low-cristobalite SiO$_{2}$(101) (single-silanol coverage: 4.9 nm⁻²), band of the Si-O stretch of OH bonded to Si (mixed with the motion of the slab's own bonds; 2 modes per cell) at the reacting site before the step O-HfI3* + H → O-HfI2* + HI (earlier: HfI4 binds at O-H and loses I as HI), cell area 1.6 nm² by DFT-PBEsol (remark: not checked against measurements; rough, from few k-points) -> in-plane infrared intensity I$_{x}$ + I$_{y}$ per cell 72 km/mol
a bilayer of GaSe-type Ga2SSe (Se-Ga-Ga-S from the bottom) on GaSe-type Ga2SSe (S-Ga-Ga-Se from the bottom) with its upper layer shifted 5/6 of the cell's long diagonal from AbbA AccA stacking, sites lettered from the bottom, anions in capitals, AbbA BaaB is at 1/3 by r2SCAN+rVV10 (remark: not checked against measurements) -> stacking energy relative to AbbA BaaB 39.51 meV per unit cell, interlayer separation measured between the facing planes of atoms 3.689 Å
amorphous In-Ga-Zn oxide (In:Ga:Zn = 2:1:3), O atom (bonded to 2 In and 1 Ga at 1.89 to 2.13 Å), defect-free, quenched sample 4 by HSE06 on r2SCAN geometries (remark: such values missed their lab check; a learned potential made the glass) -> electric quadrupole coupling constant C_Q of the O-17 nucleus 1.21 MHz
the reaction CH2C(CH)N* → CHC(CH)N* + H* on Co/Si-terminated CoSi2(110) by rev-vdW-DF2 (remark: this method missed its lab check) -> activation energy (E$_{a}$) relative to the adsorbed reactant state 0.62 eV
Si(OH)$_{2}$F–OSi(OH)$_{3}$ + H2O (aqueous Si–O cleavage, SiO$_{2}$ cluster model), extra explicit H2O: 2, medium: pure water, path: associative, not the lowest found by r2SCAN-D4/SMD//B3LYP-D4 (remark: this method missed its lab check) -> Gibbs free energy of activation ΔG‡ at 25 °C for the greatest climb from the reactants or any previously reached minimum 52.3 kJ/mol
product complex of the gas-phase protolysis Al(CH3CH(CH3)O)(CH3)2 + CH3OH → Al(CH3O)(CH3)2 + CH3CH(CH3)OH, S = 0 by ωB97M-V//ωB97X-D3(BJ) (remark: not checked against measurements) -> enthalpy at 298 K with respect to the infinitely separated reactants -88.1 kJ/mol
amorphous In-Zn-O with In:Zn = 1:2, Zn atom (bonded to 4 O; 3.01 Å from the defect) at an O vacancy (charge +2; the missing O was bonded to 1 In and 3 Zn; nearest metals Zn at 2.3 Å, In at 2.4 Å, Zn at 2.8 Å, Zn at 2.9 Å and Zn at 3.0 Å) by LAK on r2SCAN geometries (remark: such values missed their lab check; a learned potential made the glass) -> QCC C_Q for Zn-67 -18.4 MHz
Pd at the Cu Σ11 (332) symmetric tilt GB with [1$\bar{1}$0] tilt axis (fcc), Cu substitutional site, 1.1 Å off the boundary plane, 1 solute/1.20 nm² by DFT (r2SCAN) (remark: this method missed its lab check) -> energy change on moving the solute from a substitutional site in bulk Cu to the segregation site -0.10 eV
amorphous In-Ga oxide (In:Ga = 1:5), O atom (bonded to 3 Ga; 2.88 Å from the defect) at an O vacancy holding one H (charge +1; as H on metal; the missing O was bonded to 3 Ga; nearest metals Ga at 1.7 Å, Ga at 2.1 Å, Ga at 2.2 Å, Ga at 3.4 Å and Ga at 3.6 Å) by HSE06 on r2SCAN geometries (remark: such values missed their lab check; a learned potential made the glass; the structure isn't a minimum in HSE06) -> electric quadrupole coupling constant C_Q of the O-17 nucleus 7.13 MHz
monoclinic ZrO$_{2}$, Hf$_{\mathrm{Zr}}$–Cl$_{\mathrm{O}}$ complex, charge 0, spin 1/2, on the O site with 3 Zr at a mean 2.09 Å, about C1 symmetry, nucleus: Hf with 6 O at 2.03 to 2.34 Å and 1 Cl at 2.42 Å, part of the defect, 4.63 Å from the atom with the most spin by hybrid DFT (HSE06) -> Voronoi spin population of the atom 0.001 electrons
amorphous InGaZnO_x (In/Ga/Zn molar ratio 1/4/1), O atom (bonded to 3 Ga; to 3 Ga and 1 Zn without the defect; 2.86 Å from the defect) at interstitial H (charge -1; as a hydroxyl; nearest metals Ga at 2.4 Å, Zn at 2.5 Å, Ga at 2.8 Å, In at 2.8 Å and Zn at 3.0 Å) by LAK on r2SCAN geometries (remark: such values missed their lab check; a learned potential made the glass; metals trap two of the electrons, and in HSE06 such forms are almost never as stable as charge +1) -> electric quadrupole coupling constant C_Q of the O-17 nucleus 5.01 MHz
diamond cubic Si (Fd-3m), Ge on Si's site next to S on Si's site, charge +1, spin 1/2, about C3v symmetry, nucleus: Si with 4 Si at 2.35 to 2.36 Å, 3.87 Å from the atom with the most spin, mean of 6 alike by r2SCAN on HSE06 geometries -> Voronoi spin population of the atom 0.007 electrons
amorphous Al$_{2}$O$_{3}$ surface with 7.2 fluorine atoms per square nanometer, etch step *AlF + *O + HF(g) + H2O(g) → *AlF-F + *O-H + H2O(g) (HF splitting its H-F bond over AlF and O, with H2O as the proton's relay), at a site with one Al, initially bonded to F at 1.78 Å and to O at 1.80, 1.88, 1.88 and 1.88 Å, 1.11 nm² cell by HSE06-D3(BJ)//r2SCAN+rVV10 (remark: not checked against measurements; a barrierless path may exist; a higher saddle may lie on the way; a lower path may exist; a surface atom is also pulled from its site; one patch of a glass that a learned potential made; one site of one small amorphous model; the saddle covers only a later part of the step; the surface is metastable, as it has a lower form) -> energy barrier measured from the path's initial state 0.33 eV, ΔE$_{TS}$ vs. isolated reactants -2.13 eV, ΔE$_{overall}$ (maximum of later-state minus earlier-state energy, incl. desorption) 1.19 eV
amorphous In-Ga-O with In:Ga = 1:2, O atom (bonded to 2 In and 2 Ga; 2.30 Å from the defect) at an O vacancy holding one H (charge +1; as H on metal; the missing O was bonded to 1 In and 3 Ga; nearest metals Ga at 1.9 Å, Ga at 1.9 Å, Ga at 2.2 Å, In at 2.3 Å and Ga at 3.4 Å) by DFT (r2SCAN) (remark: such values missed their lab check; a learned potential made the glass) -> electric quadrupole coupling constant C_Q of the O-17 nucleus -2.60 MHz, quadrupole asymmetry parameter η 0.77
one added water molecule (whole or as two hydroxyls) in amorphous Ga2O3, Fermi level at the conduction band minimum, against water vapour by HISS (remark: a learned potential made the glass; not checked against measurements, and a related check on crystals missed; without dispersion) -> site-to-site standard deviation of the formation energy at void-adjacent sites for the dissociated form (two OH), q = 0 0.51 eV, standard deviation of the molecular-configuration formation energy over sites neighbouring voids, charge 0 0.47 eV
F/Si$_{0.5}$Ge$_{0.5}$(100)-(2×1) at a coverage of one F on each dimer atom, etch step (*Ge)(*Si)(*SiF)GeF + F2(g) → (*Ge)(*Si)GeF2 + *SiF2 (F2 breaking the Ge-Si dimer bond), reacting Ge (pre-reaction bonds Ge–F 1.75, Ge–Si 2.40/2.47, Ge–Ge 2.44 Å), 2.47 Å bond broken, 1.22 nm² slab cell by RPBE//r2SCAN+rVV10 (remark: not checked against measurements; one random arrangement of the alloy) -> reaction energy ΔE$_{r}$ (product relative to isolated reactants) -6.58 eV